DFT results

## vacancy-compensated Yb-doped Hf0.5Zr0.5O2 (monoclinic, P21/c) with 6.25% Yb on cation sites and 1.56% vacancies on O sites, zero stress, one Hf15Zr15Yb2O63 special quasirandom structure (SQS)
r2SCAN+rVV10 results
average Bader charge of Yb: 2.19 e
average Bader charge of Hf: 2.72 e
average Bader charge of Zr: 2.68 e
average Bader charge of O: -1.36 e

## hydroxyl-covered monoclinic HfO2(-111) with OH densities of 2.3 nm⁻² (terminal) and 2.3 nm⁻² (bridging), surface O atom (bonded to Hf, and to Hf of the adsorbate; accepting an H bond from O; level with the adsorbate-free surface's top heavy atom) beside the adsorbed product of the step O-H* + HfCp2Me2 → O-Hf(C5H5)2Me* + CH4, surface coverage 0.76 nm⁻²
PBEsol ΔSCF on r2SCAN+rVV10 geometries results
remark: its lab check passed, but had no case like this; the product may have lower forms
O 1s XPS peak position on a binding-energy scale zeroed at the adsorbate-free surface's vacuum level and calibrated with one measured line: 534.78 eV
O 1s core-level shift with respect to the substrate line: -0.57 eV

## TiN(100) (clean surface), C atom (in C4H12NSi; bonded to 3 H and N; one of 2 alike) of the adsorbed product of the step SiMe2(NMe2)2 → SiMe2(NMe2)* + NMe2*, surface coverage 0.86 nm⁻²
r2SCAN on r2SCAN+rVV10 geometries results
remark: the product may have lower forms
ground-state partial charge on C from Bader analysis: 0.33 e

## amorphous In-Ga-Zn oxide (In:Ga:Zn = 1:1:2), Zn atom (bonded to 3 O and 1 H; to 4 O without the defect; 1.69 Å from the defect) at an O vacancy holding one H (charge -1; as H on metal; the missing O was bonded to 1 In, 1 Ga and 2 Zn; nearest metals Zn at 1.9 Å, Zn at 1.9 Å, In at 2.5 Å, Ga at 2.9 Å and In at 3.4 Å)
LAK on r2SCAN geometries results
remark: such values missed their lab check; a learned potential made the glass; it may ionize in a larger cell; metals trap two of the electrons, and in HSE06 such forms are almost never as stable as charge +1; includes a lasting rearrangement of the glass
⁶⁷Zn quadrupolar coupling constant C_Q: -13.5 MHz

## the reaction RuHCl3* + H* → RuCl3* + H2* on Al-terminated RuAl(100)
rev-vdW-DF2 results
remark: this method missed its lab check; a stray imaginary mode, so a lower structure may lie near; a lower minimum lies just before the saddle; no saddle was found on the path
E_max(proposed path) − ΣE(separately adsorbed reactants): 1.18 eV

## hexagonal wurtzite ZnO(0001) slab between the Ta-terminated (111) surfaces of two TaN electrodes shorted together, single-domain model, film thickness of 8 cation planes, TaN (rock salt) epitaxially strained to the film
HSE06 band edges on the r2SCAN+rVV10 line-up results
remark: this method missed its lab check; an interface reacted; sensitive to the k-mesh; carriers spilled into the film in r2SCAN+rVV10, so barriers and fields reflect a pinned band edge, not the interface
conduction-band offset from the electrode Fermi level (P away from the interface): 0.30 eV
Φn (P pointing toward the interface): 0.30 eV
Schottky barrier for holes ΦBp (P away from the contact): 2.26 eV
hole SBH at the interface on the head side of the polarization vector: 2.25 eV

## bare Ru(0001), Ga atom (in CH3Ga; bonded to C, and to 3 Ru of the surface) of reacted GaMe3 (split into CH3Ga (on Ru) and 2 × CH3 (on Ru)), coverage 0.99 per nm²
PBEsol ΔSCF on r2SCAN+rVV10 geometries results
remark: its lab check passed, but had no case like this; its calibration, in a metal, may not carry over; other products may be lower
Ga 2p3/2 core-level binding energy relative to EF (calibrated against one experimental peak): 1116.07 eV

## loss of one H atom from adsorbed CH3CCHC(CH)O to the Mo(321) surface, leaving CH3CCHC(C)O* and H*
RPBE//rev-vdW-DF2 results
remark: not checked against measurements
ΔE_rxn (species adsorbed separately): -0.81 eV